Calculated properties

Co-Pd-Pt compound CoPd4Pt5 (space group P4/mmm, tetragonal)
functional: r2SCAN
shear modulus: 70.3 GPa
Young's modulus: 191 GPa
Poisson ratio: 0.36
density: 16.5 g/cm³
hydrostatic bulk modulus: 224 GPa
universal anisotropy index: 0.78